Within r2SCAN meta-GGA, tetragonal Al$_3$CuNi$_4$(110) in P4/mmm (t$_{film}$ = 6.1 Å) is found to have a γ$_{surf}$ of 1.8 J/m^2.